Calculated properties

Formula & Space group & System & Method & Remark & Result \\
\hline
Co overlayer of adatoms on Si-terminated CoSi$_{2}$(111) & - & slab area 1.12 × 10⁻¹⁴ cm² per cell & rev-vdW-DF2 & - & Φ(θ = 8.1 nm⁻²) 4.68 eV; mean Bader charge per adsorbate at 8.1 per nm² -0.38 e \\
Cl⁺ fragment ion production via e⁻ + GaCl(NH$_{3}$) → Ga(NH$_{3}$) + Cl⁺ + 2e⁻ in the gas phase & - & - & CCSD(T)//ωB97X-D3(BJ) & not checked against measurements & thermodynamic energy threshold E$_{thr}$ at 0 K 17.66 eV \\
Σ9 (114)[1-10] symmetric tilt grain boundary in bcc Mo & - & tension along z (GB normal) at 0 K, ε$_{xx}$ = ε$_{yy}$ = 0, 36-site bicrystal, min. width 4.5 Å, inter-GB distance 14 Å, ENCUT = 450 eV, ε$_{zz}$ referred to the pure bicrystal length, σ$_{zz}$ > 0 for tension & RPBE & not fully relaxed & normal stress σ$_{n}$ (ε = 13.5%) 16.9 GPa; normal stress σ$_{n}$ (ε = 15%) 15.5 GPa \\
OH-terminated a-Al$_{2}$O$_{3}$ (7.2 groups/nm²) following O–H* + Ru(C5H4C2H5)2(g) → O–Ru(C5H4C2H5)* + C5H5C2H5(g) & - & reaction Ru(EtCp)* + H2 → RuH(EtCp)* + H* (with that H on an atom that held the fragment), supercell area 1.11 nm², p$_{gas}$ = 10 Pa & transition-state theory on rev-vdW-DF2//r2SCAN+rVV10 & not checked against measurements; one patch of a glass that a learned potential made; the adsorbed molecule has a nearly broken bond; the product can fall back, so it assumes a further step that takes 1 s; the slab has a lower form & log10 of the net rate per site in s⁻¹ at 150 °C, for this reaction in the absence of competing ones -14.8; log10 of the net rate per site in s⁻¹ at 250 °C, for this reaction in the absence of competing ones -14.0; log10 of the net rate per site in s⁻¹ at 350 °C, for this reaction in the absence of competing ones -13.5; log10 of the net rate per site in s⁻¹ at 450 °C, for this reaction in the absence of competing ones -13.1 \\
Si(100)-(2×1), with one H on each dimer atom & - & N atom (in C6H18N3Sn; bonded to 2 C and Sn; one of 3 alike) of the adsorbed product of the step Si-H* + Sn(NMe2)4 → Si-Sn(NMe2)3* + HNMe2, coverage 0.85 per nm² & r2SCAN+rVV10 & the product may have lower forms & length of the shortest nitrogen–carbon bond 1.44 Å; longest N–C bond length 1.45 Å; r(N-Sn) 2.05 Å; vertical position with respect to the top non-H surface atom prior to adsorption 3.1 Å \\
isolated W atom on free-standing monolayer h-BN with a 55-77 Stone-Wales defect & - & binding site reached from above, in-plane periodic sheet, 72 atoms per cell excluding the adatom & r2SCAN+rVV10 & the atom heals the defect & energy of the highest occupied state referenced to the atom-side vacuum level -4.37 eV; bottom empty electronic level, measured from the vacuum level on the side where the atom sits -2.84 eV \\
low-density a-InGaZnO$_{4}$ model with ρ = 4.75 g·cm⁻³ & - & O atom (of those within 4 Å) whose 1s level changes most at an O vacancy (charge 0) & HSE06 on r2SCAN geometries & such values missed their lab check; a learned potential made the glass; some sites aren't minima in HSE06; some sites include a lasting rearrangement of the glass & ¹⁷O C_Q magnitude (mean of 30 sites) 4.72 MHz; minimum magnitude of the ¹⁷O quadrupolar coupling constant C_Q over 30 sites 2.76 MHz; maximum absolute nuclear quadrupole coupling constant C_Q of oxygen-17 among 30 sites 6.43 MHz; site-to-site variation in the absolute ¹⁷O quadrupole coupling constant C_Q (1σ, 30 sites) 1.00 MHz; average magnitude of C_Q = e²qQ/h for ¹⁷O over the 5 sites with a bonding environment of 2 In and 1 Ga 5.16 MHz; average magnitude of C_Q = e²qQ/h for ¹⁷O over the 5 sites with a bonding environment of 2 In and 1 Zn 4.91 MHz \\
Cu & Fm-3m & (111) cleavage with Ga replacing Cu atoms at the fracture plane, 4.52 Ga atoms/nm² (1 per 4 primitive surface cells), charge-neutral supercell, cleaved between atomic layers 2.06 Å apart & r2SCAN & - & ideal work of separation (rigid, fully separated) 2.773 J m-2 \\
α-cristobalite SiO2(101) with 4.9 single silanols per nm² & - & band of the O-H stretch of hydrogen-bonded OH bonded to Si (2 modes per cell) at the reacting site before the step Hf-O-H* + HfCl4 → Hf-O-HfCl3* + HCl (earlier: HfCl4 binds at O-H and loses Cl as HCl, then H2O replaces the grafted group's Cl with OH, releasing HCl (three times)), 1.6 nm² cell & PBEsol & such values missed their lab check in r2SCAN+rVV10 & intensity-weighted average harmonic wavenumber 3069 1/cm \\
the reaction MoOBr2* → MoBr2* + O* on Si-terminated Mo5Si3(110) & - & - & harmonic transition-state theory on r2SCAN+rVV10//rev-vdW-DF2 & the same calculation in rev-vdW-DF2 missed its lab check on barriers; the saddle has no imaginary mode on a rigid slab; the barrier may be too low, as DFT didn't follow the whole path & log10 k$_{fwd}$ (s⁻¹) at 200 °C 10.6; log10 k$_{fwd}$ (s⁻¹) at 300 °C 11.0; log10 k$_{fwd}$ (s⁻¹) at 400 °C 11.4; log10 of the site-normalized backward rate constant in s⁻¹ at unit coverages, 300 °C 4.0 \\
clean Ru(0001) & - & HfCl4 adsorbed on a full inhibitor layer of methanesulfonic acid (bound by MeSO3H → CH3SO3* + ½ H2; 5.7 per nm²), less one molecule per cell,, 1.57 nm² of surface per supercell & r2SCAN+rVV10 & not checked against measurements; a better pose may have been missed; the inhibitors move aside, over an unknown barrier & molecular adsorption energy, E(surface + molecule) − E(surface) − E(molecule) -1.42 eV \\
amorphous In-Ga-Zn-O (In:Ga:Zn = 3:2:1) & - & O atom (neighbours Ga at 1.82 Å (which has 3 O), Ga at 1.89 Å (4 O), In at 2.12 Å (6 O); 3.03 Å from the defect) at an O vacancy (charge +1; the missing O was bonded to 1 In and 2 Ga; nearest metals In at 2.1 Å, Ga at 2.2 Å, Ga at 2.4 Å, Ga at 3.2 Å and In at 3.8 Å) & HSE06 on r2SCAN geometries & a learned potential made the glass; this form is never the stable one in HSE06 & s contribution to the local spin moment in the PAW sphere 0.008 electrons; p contribution to the atom's net spin in its projector augmented-wave (PAW) sphere 0.050 electrons \\
4H-SiC(11-20) with H on all other sites & - & reaction CH3* → CH3(g) (desorption of a radical) at a surface Si atom, H adsorbed on a neighbouring C atom, 1.07 nm² slab cell & ωB97M-V//r2SCAN+rVV10 & not checked against measurements & energy change on desorption 4.06 eV \\
hexagonal WC & - & monocrystalline, zero surface specularity, mean over crystallographic orientations & PBEsol + a Boltzmann size-effect model & not checked against measurements; its bulk resistivity comes from a calculation that missed its lab check & ρ(295 K) of a square wire, w = h = 5 nm 60.8 uOhm cm; ρ(295 K) of a square wire, w = h = 10 nm 36.0 uOhm cm; ρ(295 K) of a square wire, w = h = 20 nm 23.3 uOhm cm; ρ(295 K) of a square wire, w = h = 50 nm 15.5 uOhm cm \\
Fe:HfO$_{2}$ in the antipolar Pbca phase, 6.25 cation% Fe, with compensating V_O on 1.56% of O sites & - & fully relaxed, single Hf$_{30}$Fe$_{2}$O$_{63}$ SQS & r2SCAN+rVV10 & not checked against measurements & energy relative to the polar orthorhombic Pca2_1 phase -13.6 meV per formula unit \\
Al(N(CH$_{3}$)$_{2}$)F* on Al/Rh-terminated RhAl(110) & - & - & rev-vdW-DF2 & - & Bader net charge Q$_{ads}$ 0.35 e; adsorption-induced work function change at a coverage of one adsorbate per 1.01 nm² -0.14 eV; harmonic ν$_{max}$ of the adsorbate 2980 1/cm \\
WN & Pm-3m & dissolved Ni, rich limits set by the pure elements or spontaneous vacancies, ignoring other compounds & PBEsol on r2SCAN geometries & not checked against measurements; this route is in doubt & activation energy for interstitial diffusion at equilibrium under W-rich conditions, referenced to the most stable site 5.44 eV; activation energy for interstitial diffusion at equilibrium under N-rich conditions, referenced to the most stable site 5.60 eV \\
tungstenite (WS$_{2}$) & P6$_{3}$/mmc & W-site Al & DD-RSH-CAM & this method missed its lab check & lowest stable charge state q -2 e \\
perovskite CaGeO3 & - & stress-free, space group Pnma & PBEsol & not checked against measurements & lowest non-acoustic phonon frequency at the gamma point (20-atom cell, LO-TO splitting omitted) 142 1/cm; maximum zone-center optical frequency ω$_{max}$ for the 20-atom cell excluding LO-TO splitting 748 1/cm \\
amorphous Si$_{3}$N$_{4}$ surface with 4.3 NH$_{2}$ nm⁻² and 4.3 NH nm⁻² & - & reaction C5H7O2* + H* → Hacac at a full inhibitor layer of acetylacetone (enol) (bound by Hacac + NH2* → C5H7O2* + NH3; 3.4 per nm²), 1.16 nm² of surface per supercell & transition-state theory on HSE06-D3(BJ)//r2SCAN+rVV10 & r2SCAN+rVV10 missed its lab check on layers' densities and losses; a higher saddle may lie on the way; from a constrained structure, not a true saddle; its edge-sharing tetrahedra may be unusually reactive; one patch of a glass that a learned potential made; the loss may only thin the layer; the product isn't quite the equation's; the slab has a lower form; with estimated vibrations & log10 of the net rate per site in s⁻¹ at 150 °C, for this reaction in the absence of competing ones -39.6; log10 of the net rate per site in s⁻¹ at 250 °C, for this reaction in the absence of competing ones -29.5; log10 of the net rate per site in s⁻¹ at 350 °C, for this reaction in the absence of competing ones -22.6; log10 of the net rate per site in s⁻¹ at 450 °C, for this reaction in the absence of competing ones -17.6 \\
AlN (wurtzite), Mg content 16.7% and Zr content 16.7% of cation sites & - & (0001) layer biaxially strained by +2%, one quasi-random Al$_{32}$Mg$_{8}$Zr$_{8}$N$_{48}$ structure, one polar domain & PBEsol & the same calculation in r2SCAN+rVV10 missed its lab check & piezoelectric charge constant d$_{33}$,f of a clamped film, perpendicular to the film plane 20.48 pm/V \\
gaseous CBr2 & - & name: dibromomethylene & ωB97M-V//ωB97X-D3(BJ) & - & ΔE$_{relax}$ (cation, neutral geometry → cation geometry) -0.80 eV; E(anion//anion) − E(anion//neutral) -0.33 eV \\
layered hexagonal GaN alloyed with B (16.7% of the cation sublattice), flat layers imposed & - & on a wurtzite-phase (0001) template at -2% epitaxial strain, single quasirandom Ga$_{40}$B$_{8}$N$_{48}$ supercell & r2SCAN+rVV10 & not checked against measurements & total energy relative to the wurtzite-structure film 456.7 meV per formula unit \\
monoclinic HfO$_{2}$ & P2$_{1}$/c & defect pair of O-site N and O-site C, charge +2, spin 1/2, on the O site with 3 Hf at a mean 2.08 Å and the O site with 3 Hf at a mean 2.08 Å, about C1 symmetry, nucleus: Hf with 6 O at 2.03 to 2.21 Å and 1 N at 2.37 Å, 3.5 Å from the atom with the most spin & PBEsol on HSE06 geometries & - & Voronoi spin population of the atom 0.023 electrons \\